Relaxed structures from a DFT study of Ti substituting for Sc at the coincidence interface of Al3Sc(111) with Ta-terminated WC-type TaN(0001)

They can include metastable forms and reference structures, such as a clean host or a free molecule. Learned potentials proposed many of the starting structures, and made any amorphous part.

A periodic cell (Al54N36Sc17Ta48Ti), relaxed in r2SCAN with the first 36 atoms held:
156
Lattice="8.6688 5.0049 0 -8.6688 5.0049 0 -2.8896 1.6683 25.4146" pbc="T T T"
N -4.333 2.505 21.137
N -1.443 2.498 21.141
N -8.674 5.012 21.141
N -5.771 5.012 21.141
N -2.895 5.012 21.141
N 0.008 5.012 21.141
N 2.885 5.012 21.141
N -7.223 7.51 21.137
N -4.333 7.503 21.141
N -1.443 7.51 21.137
N 1.446 7.503 21.141
N -2.881 10.017 21.141
Ta -5.78 3.341 22.597
Ta -2.886 3.341 22.597
Ta -0.001 3.341 22.597
Ta -10.112 5.842 22.645
Ta -7.223 5.839 22.597
Ta -4.333 5.842 22.645
Ta -1.443 5.839 22.597
Ta 1.446 5.842 22.645
Ta 4.336 5.839 22.597
Ta -5.775 8.346 22.597
Ta -2.89 8.346 22.597
Ta 0.004 8.346 22.597
Al -1.443 2.571 24.921
Al -8.611 4.975 24.921
Al -5.834 4.975 24.921
Al -2.831 4.975 24.921
Al -0.055 4.975 24.921
Al 2.948 4.975 24.921
Al -4.333 7.576 24.921
Al 1.446 7.576 24.921
Al -2.945 9.98 24.921
Sc -4.333 2.505 25.113
Sc -7.223 7.51 25.113
Sc -1.443 7.51 25.113
Al -2.907 1.682 1.991
Al 0.02 1.682 1.992
Sc -7.223 4.174 1.964
Al -4.333 4.15 1.991
Sc -1.443 4.173 1.963
Al 1.446 4.151 1.992
Sc 4.335 4.173 1.963
Al -5.796 6.687 1.991
Al -2.87 6.687 1.991
Al -0.017 6.687 1.991
Al 2.91 6.687 1.991
Al -1.444 9.155 1.992
Sc -4.332 2.505 4.344
Sc 1.447 2.505 4.35
Sc -1.443 7.51 4.344
Al -1.443 2.511 4.369
Al -8.661 5.005 4.37
Al -5.782 5.005 4.37
Al -2.883 5.006 4.368
Al -0.003 5.005 4.37
Al 2.897 5.005 4.37
Al 5.778 5.006 4.368
Al -4.332 7.516 4.368
Al 1.447 7.515 4.367
Sc -1.431 0.844 6.742
Al -5.78 3.338 6.725
Al -2.887 3.343 6.725
Al 0.003 3.339 6.737
Al 2.891 3.339 6.737
Al -7.221 5.845 6.737
Sc -4.342 5.849 6.742
Al -1.445 5.842 6.725
Sc 1.448 5.831 6.742
Al 4.34 5.842 6.725
Al -2.887 8.348 6.726
Al 0.006 8.344 6.725
Al -2.865 1.663 9.089
Al 0.005 1.673 9.145
Al -4.334 4.199 9.089
Sc -1.448 4.179 9.109
Al 1.448 4.174 9.146
Sc 4.344 4.179 9.109
Al -5.778 6.678 9.145
Al -2.909 6.668 9.088
Al 0.021 6.662 9.089
Al 2.874 6.663 9.088
Al -1.439 9.204 9.089
Sc 1.447 9.172 9.11
Sc -4.332 2.506 11.356
Ti 1.447 2.505 11.391
Sc -1.442 7.511 11.355
Al -1.413 2.524 11.574
Al -8.637 5.025 11.575
Al -5.807 5.025 11.575
Al -2.856 4.991 11.578
Al 0.002 4.975 11.575
Al 2.892 4.975 11.575
Al 5.75 4.991 11.577
Al -4.361 7.529 11.574
Al 1.448 7.548 11.577
Ta -4.325 5.838 13.832
Ta 1.447 5.851 13.833
Ta -1.45 10.843 13.832
Ta -5.776 3.349 13.907
Ta -2.88 3.336 13.907
Ta 0.006 3.338 13.899
Ta -7.222 5.848 13.899
Ta -1.435 5.84 13.907
Ta 4.329 5.84 13.907
Ta -5.781 8.343 13.898
Ta -2.894 8.341 13.907
Ta 0.001 8.354 13.907
N -4.333 2.506 15.368
N -1.44 2.5 15.356
N -8.671 5.014 15.356
N -5.774 5.014 15.356
N -2.89 5.01 15.354
N 0.008 5.009 15.356
N 2.885 5.009 15.356
N -7.222 7.511 15.364
N -4.335 7.505 15.356
N -1.443 7.511 15.368
N 1.447 7.509 15.354
N -2.886 10.015 15.354
Ta -5.777 3.34 16.797
Ta -2.888 3.34 16.797
Ta 0.002 3.34 16.796
Ta -10.112 5.842 16.789
Ta -7.222 5.843 16.796
Ta -4.332 5.843 16.789
Ta -1.443 5.843 16.797
Ta 1.447 5.843 16.79
Ta 4.336 5.843 16.797
Ta -5.778 8.345 16.796
Ta -2.888 8.345 16.797
Ta 0.001 8.345 16.797
N -4.333 2.506 18.25
N -1.443 2.503 18.248
N -8.669 5.01 18.248
N -5.775 5.01 18.248
N -2.89 5.01 18.248
N 0.005 5.01 18.248
N 2.889 5.01 18.248
N -7.222 7.511 18.249
N -4.333 7.508 18.248
N -1.443 7.511 18.25
N 1.447 7.508 18.248
N -2.885 10.015 18.248
Ta -5.778 3.34 19.7
Ta -2.888 3.34 19.7
Ta 0.002 3.34 19.7
Ta -10.112 5.842 19.705
Ta -7.222 5.842 19.7
Ta -4.333 5.842 19.705
Ta -1.443 5.842 19.7
Ta 1.447 5.842 19.705
Ta 4.336 5.842 19.7
Ta -5.778 8.345 19.7
Ta -2.888 8.345 19.7
Ta 0.002 8.345 19.7

A periodic cell (Al54N36Sc17Ta48Ti), relaxed in r2SCAN with the first 36 atoms held:
156
Lattice="8.6688 5.0049 0 -8.6688 5.0049 0 -2.8896 1.6683 25.4146" pbc="T T T"
N -4.333 2.505 21.137
N -1.443 2.498 21.141
N -8.674 5.012 21.141
N -5.771 5.012 21.141
N -2.895 5.012 21.141
N 0.008 5.012 21.141
N 2.885 5.012 21.141
N -7.223 7.51 21.137
N -4.333 7.503 21.141
N -1.443 7.51 21.137
N 1.446 7.503 21.141
N -2.881 10.017 21.141
Ta -5.78 3.341 22.597
Ta -2.886 3.341 22.597
Ta -0.001 3.341 22.597
Ta -10.112 5.842 22.645
Ta -7.223 5.839 22.597
Ta -4.333 5.842 22.645
Ta -1.443 5.839 22.597
Ta 1.446 5.842 22.645
Ta 4.336 5.839 22.597
Ta -5.775 8.346 22.597
Ta -2.89 8.346 22.597
Ta 0.004 8.346 22.597
Al -1.443 2.571 24.921
Al -8.611 4.975 24.921
Al -5.834 4.975 24.921
Al -2.831 4.975 24.921
Al -0.055 4.975 24.921
Al 2.948 4.975 24.921
Al -4.333 7.576 24.921
Al 1.446 7.576 24.921
Al -2.945 9.98 24.921
Sc -4.333 2.505 25.113
Sc -7.223 7.51 25.113
Sc -1.443 7.51 25.113
Al -2.908 1.683 1.989
Al 0.021 1.682 1.989
Al -4.333 4.15 1.99
Al 1.446 4.149 1.99
Sc -7.223 4.174 1.962
Sc -1.443 4.173 1.965
Sc 4.336 4.174 1.962
Al -5.797 6.688 1.99
Al -2.869 6.688 1.989
Al -0.018 6.688 1.989
Al 2.911 6.687 1.99
Al -1.444 9.155 1.991
Sc -4.327 2.509 4.348
Sc 1.442 2.508 4.347
Sc -1.443 7.504 4.348
Al -1.442 2.516 4.367
Al -8.66 5.003 4.363
Al -5.784 5.006 4.363
Al -2.878 5.003 4.368
Al -0.007 5.003 4.368
Al 2.899 5.006 4.363
Al 5.776 5.003 4.363
Al -4.334 7.518 4.362
Al 1.448 7.518 4.362
Sc -1.442 0.834 6.72
Al -5.773 3.339 6.727
Al 2.889 3.34 6.726
Al -2.869 3.351 6.745
Al -0.015 3.35 6.745
Al -7.223 5.848 6.727
Sc -4.335 5.846 6.72
Al -1.442 5.824 6.745
Sc 1.452 5.845 6.719
Al 4.339 5.846 6.727
Al -2.885 8.341 6.727
Al 0 8.342 6.727
Al -2.851 1.693 9.076
Al -0.033 1.693 9.076
Sc -7.221 4.175 9.108
Al -4.295 4.196 9.077
Ti -1.443 4.174 9.078
Al 1.41 4.195 9.076
Sc 4.337 4.175 9.108
Al -2.886 6.636 9.075
Al 0.001 6.635 9.076
Al -5.757 6.665 9.08
Al 2.872 6.665 9.079
Al -1.442 9.204 9.08
Sc -4.334 2.505 11.358
Sc 1.449 2.505 11.357
Sc -1.442 7.513 11.357
Al -1.442 2.563 11.549
Al -0.048 4.98 11.55
Al -8.639 4.994 11.573
Al -5.803 4.991 11.573
Al -2.838 4.98 11.55
Al 2.918 4.991 11.573
Al 5.753 4.994 11.572
Al -4.33 7.542 11.571
Al 1.445 7.543 11.572
Ta -10.112 5.846 13.819
Ta -4.33 5.84 13.819
Ta 1.444 5.841 13.819
Ta -5.779 3.339 13.911
Ta -2.887 3.341 13.904
Ta 0.001 3.341 13.904
Ta -7.221 5.842 13.911
Ta -1.443 5.842 13.904
Ta 4.335 5.842 13.911
Ta -5.776 8.344 13.91
Ta -2.888 8.347 13.91
Ta 0.002 8.347 13.91
N -4.333 2.505 15.371
N -1.443 2.502 15.354
N -8.672 5.012 15.355
N -5.772 5.011 15.355
N -2.891 5.01 15.354
N 0.005 5.01 15.354
N 2.885 5.01 15.355
N -7.222 7.51 15.371
N -4.332 7.505 15.355
N -1.443 7.511 15.371
N 1.446 7.505 15.355
N -2.883 10.017 15.355
Ta -5.777 3.339 16.798
Ta -2.888 3.34 16.796
Ta 0.002 3.34 16.796
Ta -10.112 5.843 16.788
Ta -7.222 5.843 16.798
Ta -4.332 5.842 16.788
Ta -1.443 5.843 16.796
Ta 1.446 5.842 16.788
Ta 4.336 5.843 16.798
Ta -5.778 8.345 16.798
Ta -2.887 8.345 16.798
Ta 0.001 8.345 16.798
N -1.443 2.503 18.248
N -8.67 5.01 18.249
N -5.774 5.01 18.249
N -2.89 5.01 18.248
N 0.004 5.01 18.248
N 2.889 5.01 18.249
N -4.332 7.508 18.249
N 1.447 7.508 18.249
N -2.885 10.015 18.249
N -4.333 2.506 18.25
N -7.222 7.511 18.25
N -1.443 7.511 18.25
Ta -5.778 3.34 19.7
Ta -2.888 3.34 19.7
Ta 0.002 3.34 19.7
Ta -10.112 5.842 19.705
Ta -7.222 5.842 19.7
Ta -4.333 5.842 19.705
Ta -1.443 5.842 19.7
Ta 1.446 5.842 19.705
Ta 4.336 5.842 19.7
Ta -5.778 8.345 19.7
Ta -2.888 8.345 19.701
Ta 0.002 8.345 19.7

A slab (Al54N36Sc17Ta48Ti), relaxed in r2SCAN with the first 36 atoms held:
156
Lattice="8.6688 5.0049 0 -8.6688 5.0049 0 0 0 36.1" pbc="T T F"
N -0.005 0.007 13.74
N -4.333 2.506 13.737
N -1.443 2.498 13.74
N 1.446 2.506 13.737
N -5.771 5.012 13.74
N -2.895 5.012 13.74
N 0.008 5.012 13.74
N 2.885 5.012 13.74
N 5.788 5.012 13.74
N -4.333 7.503 13.74
N -1.443 7.511 13.737
N 1.446 7.503 13.74
Ta -1.443 0.837 15.244
Ta 1.446 0.835 15.197
Ta -5.78 3.341 15.197
Ta -2.886 3.341 15.197
Ta -0.001 3.341 15.197
Ta 2.894 3.341 15.197
Ta 5.779 3.341 15.197
Ta -4.333 5.842 15.244
Ta -1.443 5.84 15.197
Ta 1.447 5.842 15.244
Ta 4.336 5.84 15.197
Ta 0.004 8.346 15.197
Al -1.443 2.571 17.52
Al 4.336 2.571 17.52
Al -8.611 4.976 17.52
Al -5.834 4.976 17.52
Al -2.831 4.976 17.52
Al -0.055 4.976 17.52
Al 2.948 4.976 17.52
Al 5.724 4.976 17.52
Al 1.446 7.576 17.52
Sc -4.333 2.506 17.713
Sc 1.446 2.506 17.713
Sc -1.443 7.511 17.713
Ta -1.444 0.838 6.499
Ta 1.446 0.838 6.499
Ta -5.778 3.34 6.499
Ta -2.888 3.34 6.499
Ta 0.001 3.34 6.499
Ta 2.891 3.34 6.499
Ta 5.78 3.34 6.499
Ta -4.333 5.843 6.5
Ta -1.444 5.843 6.499
Ta 1.446 5.843 6.499
Ta 4.336 5.843 6.499
Ta 0.001 8.345 6.499
N 0.001 0.004 7.973
N -4.333 2.506 7.973
N -1.443 2.506 7.973
N 1.446 2.506 7.973
N 4.336 2.506 7.973
N -5.778 5.009 7.973
N -2.888 5.009 7.973
N 0.001 5.009 7.973
N 2.891 5.009 7.973
N 5.781 5.009 7.973
N -1.443 7.511 7.973
N 1.446 7.511 7.973
Ta -1.443 0.838 9.397
Ta 1.446 0.838 9.396
Ta -5.778 3.34 9.396
Ta -2.888 3.34 9.396
Ta 0.001 3.34 9.396
Ta 2.891 3.34 9.396
Ta 5.781 3.34 9.396
Ta -4.333 5.843 9.397
Ta -1.443 5.843 9.396
Ta 1.446 5.843 9.397
Ta 4.336 5.843 9.396
Ta 0.001 8.345 9.396
N 0 0.004 10.852
N -4.333 2.506 10.851
N -1.443 2.505 10.852
N 1.446 2.506 10.851
N 4.336 2.505 10.852
N -5.777 5.009 10.852
N -2.889 5.009 10.852
N 0.002 5.009 10.852
N 2.89 5.009 10.852
N 5.782 5.009 10.852
N -1.443 7.511 10.851
N 1.446 7.51 10.852
Ta -1.443 0.838 12.307
Ta 1.446 0.838 12.302
Ta -5.778 3.34 12.302
Ta -2.888 3.34 12.302
Ta 0.001 3.34 12.302
Ta 2.891 3.34 12.302
Ta 5.781 3.34 12.302
Ta -4.333 5.843 12.307
Ta -1.443 5.843 12.302
Ta 1.446 5.843 12.307
Ta 4.336 5.843 12.302
Ta 0.001 8.345 12.302
Sc -1.444 0.838 19.963
Al -5.796 3.351 20.003
Al -2.871 3.352 20.002
Al -0.016 3.35 20.003
Al 2.908 3.352 20.002
Al 5.763 3.351 20.003
Al -7.223 5.82 20
Sc -4.333 5.842 19.963
Al -1.444 5.82 20
Sc 1.446 5.843 19.963
Al 4.335 5.82 20
Al 0.018 8.357 20.002
Sc -7.225 4.176 22.349
Sc -1.445 4.176 22.347
Sc 4.334 4.176 22.349
Al -2.888 1.672 22.372
Al -0.004 1.672 22.372
Al 2.891 1.673 22.373
Al -4.336 4.181 22.37
Al 1.445 4.181 22.37
Al 7.223 4.18 22.372
Al -2.894 6.678 22.372
Al 0.002 6.678 22.371
Al 2.885 6.677 22.373
Al 0 0.004 24.73
Sc -4.334 2.514 24.748
Al -1.448 2.507 24.725
Sc 1.439 2.514 24.747
Al 4.329 2.515 24.732
Al -5.786 5.014 24.73
Al -2.896 5.016 24.723
Al 0.003 5.016 24.723
Al 2.892 5.015 24.731
Al 5.776 5.01 24.73
Sc -1.448 7.513 24.748
Al 1.445 7.52 24.732
Sc -1.45 0.842 27.072
Al 1.439 0.877 27.135
Al -5.76 3.336 27.137
Al -2.912 3.338 27.121
Al 0.012 3.339 27.122
Al 2.859 3.335 27.139
Sc -4.343 5.853 27.072
Al -1.449 5.873 27.118
Sc 1.444 5.854 27.072
Al 4.332 5.883 27.134
Al -2.871 8.339 27.137
Al -0.028 8.338 27.137
Ti -1.452 4.191 29.216
Sc -7.23 4.191 29.419
Sc 4.326 4.189 29.419
Al 2.842 1.71 29.588
Al -2.883 1.754 29.59
Al -0.02 1.755 29.597
Al -4.277 4.167 29.591
Al 1.375 4.167 29.594
Al -2.845 6.646 29.59
Al -0.058 6.646 29.586
Al 2.923 6.715 29.591
Al -1.451 9.149 29.586

A slab (Al54N36Sc17Ta48Ti), relaxed in r2SCAN with the first 36 atoms held:
156
Lattice="8.6688 5.0049 0 -8.6688 5.0049 0 0 0 36.1" pbc="T T F"
N -0.005 0.007 13.74
N -4.333 2.506 13.737
N -1.443 2.498 13.74
N 1.446 2.506 13.737
N -5.771 5.012 13.74
N -2.895 5.012 13.74
N 0.008 5.012 13.74
N 2.885 5.012 13.74
N 5.788 5.012 13.74
N -4.333 7.503 13.74
N -1.443 7.511 13.737
N 1.446 7.503 13.74
Ta -1.443 0.837 15.244
Ta 1.446 0.835 15.197
Ta -5.78 3.341 15.197
Ta -2.886 3.341 15.197
Ta -0.001 3.341 15.197
Ta 2.894 3.341 15.197
Ta 5.779 3.341 15.197
Ta -4.333 5.842 15.244
Ta -1.443 5.84 15.197
Ta 1.447 5.842 15.244
Ta 4.336 5.84 15.197
Ta 0.004 8.346 15.197
Al -1.443 2.571 17.52
Al 4.336 2.571 17.52
Al -8.611 4.976 17.52
Al -5.834 4.976 17.52
Al -2.831 4.976 17.52
Al -0.055 4.976 17.52
Al 2.948 4.976 17.52
Al 5.724 4.976 17.52
Al 1.446 7.576 17.52
Sc -4.333 2.506 17.713
Sc 1.446 2.506 17.713
Sc -1.443 7.511 17.713
Ti 1.46 4.149 4.438
Ta -1.447 0.843 6.488
Ta 1.446 0.842 6.471
Ta -5.785 3.341 6.488
Ta -2.888 3.335 6.488
Ta -0.026 3.325 6.535
Ta 2.92 3.324 6.537
Ta -4.329 5.847 6.488
Ta -1.44 5.841 6.473
Ta 4.332 5.84 6.472
Ta 1.446 5.872 6.533
Ta -2.888 8.34 6.488
Ta 0.008 8.347 6.488
N 0 0.003 7.961
N -4.333 2.507 7.961
N -1.466 2.493 7.984
N 1.446 2.5 7.974
N -5.777 5.008 7.961
N -2.889 5.008 7.961
N -0.004 5.012 7.974
N 2.896 5.012 7.974
N 5.782 5.008 7.961
N -4.31 7.498 7.985
N -1.443 7.512 7.961
N 1.446 7.536 7.982
Ta -1.445 0.836 9.396
Ta 1.446 0.838 9.392
Ta -5.777 3.342 9.395
Ta -2.891 3.34 9.395
Ta -0.001 3.339 9.405
Ta 2.893 3.339 9.405
Ta 5.783 3.34 9.395
Ta -4.332 5.84 9.396
Ta -1.443 5.842 9.392
Ta 1.446 5.845 9.405
Ta 4.335 5.842 9.392
Ta 0 8.347 9.395
N 0.001 0.004 10.849
N -4.333 2.505 10.849
N -5.777 5.009 10.849
N -2.889 5.009 10.849
N 5.781 5.009 10.849
N -1.443 7.511 10.849
N -1.445 2.504 10.852
N 1.446 2.505 10.853
N 4.338 2.504 10.853
N 0.001 5.01 10.853
N 2.891 5.01 10.854
N 1.446 7.512 10.852
Ta -1.444 0.837 12.307
Ta 1.446 0.837 12.3
Ta -5.778 3.34 12.301
Ta -2.889 3.34 12.301
Ta 0.001 3.34 12.303
Ta 2.891 3.34 12.303
Ta 5.781 3.34 12.301
Ta -4.333 5.842 12.307
Ta -1.444 5.843 12.301
Ta 1.446 5.843 12.308
Ta 4.336 5.843 12.3
Ta 0.001 8.345 12.301
Sc -1.444 0.837 19.963
Al -5.795 3.351 20.003
Al -2.87 3.352 20.004
Al -0.017 3.351 20.005
Al 2.91 3.352 20.002
Al 5.763 3.351 20.003
Al -7.223 5.819 20.001
Sc -4.332 5.843 19.962
Al -1.444 5.819 20.003
Sc 1.446 5.842 19.962
Al 4.336 5.818 20
Al 0.019 8.357 20.002
Al -2.888 1.673 22.371
Al -0.004 1.672 22.372
Al 2.892 1.672 22.369
Sc -7.224 4.176 22.351
Al -4.334 4.18 22.37
Sc -1.445 4.175 22.358
Al 1.444 4.18 22.371
Sc 4.334 4.176 22.352
Al 7.224 4.18 22.368
Al -2.891 6.676 22.371
Al 0.002 6.677 22.37
Al 2.886 6.678 22.369
Al 0.002 0.012 24.721
Al -1.447 2.513 24.737
Sc 1.438 2.514 24.749
Al 4.338 2.509 24.723
Al -5.777 5.008 24.72
Al -2.888 5.011 24.736
Al -0.003 5.01 24.736
Al 2.885 5.007 24.723
Al 5.775 5.016 24.722
Al 1.438 7.515 24.722
Sc -4.331 2.514 24.75
Sc -1.447 7.508 24.752
Sc 7.22 5.836 27.049
Sc -4.35 5.856 27.048
Sc 1.452 5.857 27.049
Al 1.436 0.877 27.119
Al -5.756 3.338 27.122
Al 2.856 3.336 27.124
Al 4.335 5.881 27.121
Al -2.873 8.334 27.123
Al -0.026 8.333 27.122
Al -2.869 3.361 27.242
Al -0.029 3.361 27.237
Al -1.448 5.821 27.242
Sc -7.231 4.188 29.412
Sc 4.327 4.187 29.415
Al 0.083 1.69 29.475
Al -4.381 4.108 29.477
Al 1.478 4.108 29.478
Al 5.682 6.69 29.479
Al -2.852 6.762 29.482
Al -0.049 6.764 29.48
Al 2.895 1.678 29.584
Al 7.218 4.201 29.584
Al 2.87 6.684 29.586

A slab (Al54N36Sc17Ta48Ti), relaxed in r2SCAN with the first 36 atoms held:
156
Lattice="8.6688 5.0049 0 -8.6688 5.0049 0 0 0 36.1" pbc="T T F"
N -0.005 0.007 13.74
N -4.333 2.506 13.737
N -1.443 2.498 13.74
N 1.446 2.506 13.737
N -5.771 5.012 13.74
N -2.895 5.012 13.74
N 0.008 5.012 13.74
N 2.885 5.012 13.74
N 5.788 5.012 13.74
N -4.333 7.503 13.74
N -1.443 7.511 13.737
N 1.446 7.503 13.74
Ta -1.443 0.837 15.244
Ta 1.446 0.835 15.197
Ta -5.78 3.341 15.197
Ta -2.886 3.341 15.197
Ta -0.001 3.341 15.197
Ta 2.894 3.341 15.197
Ta 5.779 3.341 15.197
Ta -4.333 5.842 15.244
Ta -1.443 5.84 15.197
Ta 1.447 5.842 15.244
Ta 4.336 5.84 15.197
Ta 0.004 8.346 15.197
Al -1.443 2.571 17.52
Al 4.336 2.571 17.52
Al -8.611 4.976 17.52
Al -5.834 4.976 17.52
Al -2.831 4.976 17.52
Al -0.055 4.976 17.52
Al 2.948 4.976 17.52
Al 5.724 4.976 17.52
Al 1.446 7.576 17.52
Sc -4.333 2.506 17.713
Sc 1.446 2.506 17.713
Sc -1.443 7.511 17.713
Ta -1.444 0.838 6.499
Ta 1.446 0.838 6.499
Ta -5.778 3.34 6.499
Ta -2.888 3.34 6.499
Ta 0.001 3.34 6.499
Ta 2.891 3.34 6.499
Ta 5.78 3.34 6.499
Ta -4.333 5.843 6.499
Ta -1.444 5.843 6.499
Ta 1.446 5.843 6.499
Ta 4.336 5.843 6.499
Ta 0.001 8.345 6.499
N 0.001 0.004 7.973
N -4.333 2.506 7.973
N -1.443 2.506 7.973
N 1.446 2.506 7.973
N 4.336 2.506 7.973
N -5.778 5.009 7.973
N -2.888 5.009 7.973
N 0.001 5.009 7.973
N 2.891 5.009 7.973
N 5.781 5.009 7.973
N -1.443 7.511 7.973
N 1.446 7.511 7.973
Ta -1.443 0.838 9.397
Ta 1.446 0.838 9.396
Ta -5.778 3.34 9.396
Ta -2.888 3.34 9.396
Ta 0.001 3.34 9.396
Ta 2.891 3.34 9.396
Ta 5.781 3.34 9.396
Ta -4.333 5.843 9.397
Ta -1.443 5.843 9.396
Ta 1.446 5.843 9.397
Ta 4.336 5.843 9.396
Ta 0.001 8.345 9.396
N 0 0.004 10.852
N -4.333 2.506 10.851
N -1.443 2.505 10.852
N 1.446 2.506 10.851
N 4.336 2.505 10.852
N -5.777 5.009 10.852
N -2.889 5.009 10.852
N 0.002 5.009 10.852
N 2.89 5.009 10.852
N 5.782 5.009 10.852
N -1.443 7.511 10.851
N 1.446 7.51 10.852
Ta -1.443 0.838 12.307
Ta 1.446 0.838 12.302
Ta -5.778 3.34 12.302
Ta -2.888 3.34 12.302
Ta 0.001 3.34 12.302
Ta 2.891 3.34 12.302
Ta 5.781 3.34 12.302
Ta -4.333 5.843 12.307
Ta -1.443 5.843 12.302
Ta 1.446 5.843 12.307
Ta 4.336 5.843 12.302
Ta 0.001 8.345 12.302
Sc -1.443 0.838 19.961
Al -5.796 3.351 20.003
Al -2.87 3.352 20.002
Al -0.017 3.351 20.004
Al 2.91 3.353 20.002
Al 5.762 3.352 20.003
Al -7.223 5.818 20
Sc -4.333 5.843 19.959
Al -1.444 5.819 20.001
Sc 1.446 5.843 19.961
Al 4.335 5.82 20.001
Al 0.019 8.357 20.003
Al -2.888 1.671 22.367
Al -0.006 1.673 22.367
Sc -7.221 4.179 22.356
Al -4.335 4.184 22.366
Sc -1.449 4.179 22.356
Al 1.443 4.183 22.366
Sc 4.334 4.172 22.356
Al 7.225 4.182 22.365
Al -5.773 6.675 22.367
Al -2.897 6.675 22.368
Al 0.004 6.678 22.366
Al 2.885 6.675 22.367
Al 0.002 0.007 24.731
Sc -4.337 2.508 24.729
Al -1.449 2.515 24.732
Sc 1.441 2.513 24.729
Al -5.764 5.022 24.737
Al -2.907 5.022 24.737
Al -0.005 5.013 24.731
Al 2.892 5.01 24.732
Al 5.774 5.01 24.732
Al -4.336 7.498 24.741
Sc -1.445 7.518 24.729
Al 1.444 7.521 24.733
Ti -4.338 5.849 26.951
Sc -1.448 0.846 27.058
Al 1.487 0.873 27.115
Al 0.029 3.329 27.125
Al 2.889 3.295 27.119
Al -5.738 3.373 27.119
Al -2.94 3.372 27.119
Al -1.494 5.879 27.117
Sc 1.44 5.851 27.059
Al 4.331 5.889 27.123
Al -2.895 8.301 27.119
Al -0.037 8.334 27.126
Sc -7.238 4.183 29.409
Sc -1.442 4.183 29.409
Sc 4.329 4.197 29.41
Al -4.339 4.222 29.519
Al -5.753 6.67 29.519
Al -2.926 6.67 29.523
Al -2.928 1.709 29.552
Al 0.033 1.701 29.559
Al 1.444 4.145 29.555
Al -0.046 6.708 29.553
Al 2.918 6.714 29.555
Al -1.454 9.152 29.555

A slab (Al54N36Sc17Ta48Ti, net moment 2.5 μB), relaxed in r2SCAN with the first 36 atoms held:
156
Lattice="8.6688 5.0049 0 -8.6688 5.0049 0 0 0 36.1" pbc="T T F"
N -0.005 0.007 13.74
N -4.333 2.506 13.737
N -1.443 2.498 13.74
N 1.446 2.506 13.737
N -5.771 5.012 13.74
N -2.895 5.012 13.74
N 0.008 5.012 13.74
N 2.885 5.012 13.74
N 5.788 5.012 13.74
N -4.333 7.503 13.74
N -1.443 7.511 13.737
N 1.446 7.503 13.74
Ta -1.443 0.837 15.244
Ta 1.446 0.835 15.197
Ta -5.78 3.341 15.197
Ta -2.886 3.341 15.197
Ta -0.001 3.341 15.197
Ta 2.894 3.341 15.197
Ta 5.779 3.341 15.197
Ta -4.333 5.842 15.244
Ta -1.443 5.84 15.197
Ta 1.447 5.842 15.244
Ta 4.336 5.84 15.197
Ta 0.004 8.346 15.197
Al -1.443 2.571 17.52
Al 4.336 2.571 17.52
Al -8.611 4.976 17.52
Al -5.834 4.976 17.52
Al -2.831 4.976 17.52
Al -0.055 4.976 17.52
Al 2.948 4.976 17.52
Al 5.724 4.976 17.52
Al 1.446 7.576 17.52
Sc -4.333 2.506 17.713
Sc 1.446 2.506 17.713
Sc -1.443 7.511 17.713
Ti 1.446 4.176 4.4
Ta -1.449 0.837 6.49
Ta 1.446 0.84 6.478
Ta -5.78 3.346 6.491
Ta -2.892 3.336 6.49
Ta -0.02 3.327 6.524
Ta 2.913 3.328 6.524
Ta -4.327 5.841 6.49
Ta -1.44 5.841 6.478
Ta 4.333 5.841 6.478
Ta 1.446 5.868 6.525
Ta -2.884 8.341 6.49
Ta 0.003 8.351 6.491
N 0 0.003 7.964
N -4.333 2.507 7.964
N -1.463 2.495 7.982
N 1.446 2.502 7.971
N -5.776 5.008 7.964
N -2.889 5.008 7.964
N -0.002 5.011 7.972
N 2.895 5.011 7.972
N 5.782 5.008 7.964
N -4.313 7.5 7.982
N -1.443 7.512 7.964
N 1.446 7.534 7.982
Ta -1.445 0.837 9.396
Ta 1.446 0.839 9.392
Ta -5.778 3.342 9.396
Ta -2.89 3.339 9.396
Ta 0 3.339 9.403
Ta 2.893 3.339 9.403
Ta 5.782 3.339 9.396
Ta -4.331 5.842 9.396
Ta -1.443 5.842 9.392
Ta 1.446 5.845 9.404
Ta 4.335 5.842 9.392
Ta 0.001 8.347 9.396
N -4.333 2.505 10.85
N 5.781 5.009 10.85
N -1.443 7.511 10.85
N 0.001 0.005 10.85
N -1.445 2.504 10.853
N 1.446 2.505 10.852
N 4.337 2.504 10.853
N -5.777 5.009 10.85
N -2.889 5.009 10.85
N 0.002 5.009 10.853
N 2.891 5.009 10.853
N 1.446 7.512 10.853
Ta -1.444 0.837 12.307
Ta 1.446 0.838 12.301
Ta -5.778 3.34 12.301
Ta -2.889 3.34 12.301
Ta 0.001 3.34 12.302
Ta 2.891 3.34 12.302
Ta 5.781 3.34 12.301
Ta -4.333 5.842 12.307
Ta -1.444 5.843 12.3
Ta 1.446 5.843 12.308
Ta 4.336 5.843 12.3
Ta 0.001 8.345 12.301
Sc -1.444 0.837 19.963
Al -5.795 3.351 20.003
Al -2.87 3.352 20.004
Al -0.016 3.351 20.005
Al 2.91 3.352 20.002
Al 5.764 3.351 20.003
Al -7.223 5.819 20
Sc -4.332 5.843 19.962
Al -1.443 5.819 20.003
Sc 1.447 5.842 19.962
Al 4.336 5.818 20
Al 0.02 8.357 20.002
Al -2.888 1.673 22.371
Al -0.003 1.672 22.372
Al 2.892 1.672 22.369
Sc -7.223 4.176 22.351
Al -4.334 4.18 22.371
Sc -1.445 4.176 22.357
Al 1.445 4.18 22.371
Sc 4.334 4.176 22.352
Al 7.225 4.18 22.368
Al -2.891 6.677 22.371
Al 0.002 6.677 22.37
Al 2.887 6.678 22.369
Al 0.002 0.012 24.721
Al -1.446 2.513 24.737
Sc 1.438 2.514 24.749
Al 4.338 2.509 24.723
Al -5.776 5.009 24.72
Al -2.888 5.011 24.736
Al -0.002 5.01 24.735
Al 2.885 5.008 24.723
Al 5.776 5.017 24.722
Al 1.439 7.515 24.721
Sc -4.331 2.514 24.751
Sc -1.446 7.509 24.752
Sc 7.22 5.836 27.048
Sc -4.35 5.857 27.049
Sc 1.452 5.857 27.048
Al 1.436 0.877 27.119
Al -5.755 3.338 27.122
Al 2.856 3.337 27.124
Al 4.335 5.882 27.121
Al -2.872 8.334 27.123
Al -0.026 8.333 27.122
Al -2.868 3.362 27.242
Al -0.029 3.361 27.237
Al -1.448 5.821 27.242
Sc -7.232 4.188 29.412
Sc 4.327 4.188 29.414
Al 0.083 1.69 29.475
Al -4.383 4.109 29.477
Al 1.477 4.109 29.478
Al 5.682 6.691 29.479
Al -2.853 6.763 29.482
Al -0.05 6.763 29.48
Al 2.894 1.679 29.583
Al 7.218 4.201 29.584
Al 2.869 6.684 29.584
